Simulation summary

Zn$_{4}$NiPtSc$_{2}$ (space group Amm2) was studied in DFT (r2SCAN), where its energy of formation equals -0.6 eV per atom.
Zn$_{4}$Th (space group I4/mmm) was studied in PET-OMat-S (machine-learned potential), where its energy of formation equals -0.3 eV per atom.
Ga$_{5}$InSe$_{2}$S$_{4}$ (space group Cm) was studied in r2SCAN+D3(BJ), where its energy of formation equals -0.8 eV per atom.
ZrS$_{2}$ (space group P2$_{1}$/m) was studied in DFT (PBEsol), where its energy of formation equals -1.6 eV per atom. Measurements on ZrS2 (trigonal, P-3m1) find a formation enthalpy of -569 kJ/mol, or -1.97 eV/atom.
OsScGe (space group P$\bar{6}$2m) was studied in DFT (r2SCAN), where its energy of formation equals -0.7 eV per atom.
Within rVV10, Ga$_{2}$S$_{3}$ (space group Cmc2$_{1}$) is found to have an energy of formation of -0.7 eV per atom. Measurements on Ga2S3 (Cc) find a formation enthalpy of -122.8 kcal/mol (298 K).
ZnAuPd$_{2}$ (space group Fm$\bar{3}$m) was studied in DFT (PBEsol), where its energy of formation equals -0.3 eV per atom.
VNbO$_{5}$ (space group P2$_{1}$/m) was studied in OFR2 (remark: doubtful: it includes the strain energy of another functional's geometry), where its energy of formation equals -2.5 eV per atom.
tetragonal KMo₂Rb₅Se₈ (space group P-42m, tetragonal) was studied in DFT (r2SCAN), where its energy of formation equals -1.1 eV per atom.
Within PET-OMat-S+D3(BJ) (machine-learned potential), MgAlGaSe2Te2 (space group C2) is found to have an energy of formation of -0.7 eV per atom.
Within PET-OMAD-S (machine-learned potential), Sn2SiGeTe6 (space group P31m) (remark: doubtful: it includes the strain energy of another functional's geometry) is found to have an energy of formation of -0.1 eV per atom.
In$_{2}$AlCu$_{3}$Ag$_{6}$ (space group C2/m) was studied in DFT (r2SCAN), where its energy of formation equals 0.0 eV per atom.
Within SCAN+rVV10, Zn$_{2}$RuZr$_{3}$ (space group P$\bar{3}$m1) (remark: doubtful: it includes the strain energy of another functional's geometry) is found to have an energy of formation of -0.5 eV per atom.
Co$_{4}$TaTi$_{5}$ (space group P4/mmm) was studied in DFT (PBEsol), where its energy of formation equals -0.3 eV per atom.
Within DFT (PBEsol), Ag$_{3}$Cu$_{2}$NiIr (space group Cm) is found to have an energy of formation of 0.3 eV per atom.
Zn2Sn2PSb3 (space group C2) was studied in WC (remark: doubtful: it includes the strain energy of another functional's geometry), where its energy of formation equals 0.0 eV per atom.
Within PET-MAD-S 1.6+D3(BJ) (machine-learned potential), a sheet of LiScI4 (space group C2/m) (1 layer) is found to have an energy of formation of -1.6 eV per atom.
Within SevenNet-0 (machine-learned potential), Al$_{2}$GaAs$_{3}$ (space group Pmn2$_{1}$) is found to have an energy of formation of -0.5 eV per atom.
InRhF6 (space group C2/m) was studied in PET-MAD-S 1.6+D3(BJ) (machine-learned potential), where its energy of formation equals -2.3 eV per atom.
Within DFT (LDA), Ag$_{8}$Pd$_{3}$ (space group C2/m) (remark: doubtful: it includes the strain energy of another functional's geometry) is found to have an energy of formation of 0.0 eV per atom.
Within PBEsol+D3(BJ), monoclinic Ge₂SSe₂Te (space group P2₁, monoclinic) (remark: doubtful: it includes the strain energy of another functional's geometry) is found to have an energy of formation of -0.2 eV per atom.
Al$_{4}$NiCu$_{3}$ (space group P4/mmm) was studied in DFT (r2SCAN), where its energy of formation equals -0.3 eV per atom.
Within SCAN+rVV10, orthorhombic NiSe$_{2}$ (remark: doubtful: it includes the strain energy of another functional's geometry) is found to have an energy of formation of -0.3 eV per atom. As measured, NiSe2 (Pa-3) has a formation enthalpy of -0.376 eV/atom (298 K).
SnSiTe$_{3}$ (space group P$\bar{3}$1m) was studied in rMS-RPBEl (remark: doubtful: it includes the strain energy of another functional's geometry), where its energy of formation equals -0.1 eV per atom.
Sc$_{5}$Sb$_{4}$S (space group I4/mmm) was studied in r2SCAN+SOC (remark: doubtful: it includes the strain energy of another functional's geometry), where its energy of formation equals -1.3 eV per atom.
Within MACE-MPA-0 (machine-learned potential), SnCdZnGeAs$_{4}$ (space group P1) is found to have an energy of formation of -0.1 eV per atom.
GaIn$_{2}$Te$_{3}$ (space group C2/m) was studied in DFT (LDA), where its energy of formation equals -0.3 eV per atom.
Ga$_{2}$BaGe$_{2}$ (space group P$\bar{3}$m1) was studied in BLYP, where its energy of formation equals -0.3 eV per atom.
Within optB88-vdW, Rb2Hg3Sn2S8 (space group P-1) is found to have an energy of formation of -0.6 eV per atom.
Within hybrid DFT (HSE06), ZnCd$_{2}$MgS$_{4}$ (space group P$\bar{4}$2m) is found to have an energy of formation of -1.0 eV per atom.
Within rev-vdW-DF2, Ca3SnGe5P6 (space group Cm) is found to have an energy of formation of -0.5 eV per atom.
Within DFT (PBEsol), Rb$_{2}$GeClI$_{3}$ (space group Immm) is found to have an energy of formation of -1.3 eV per atom.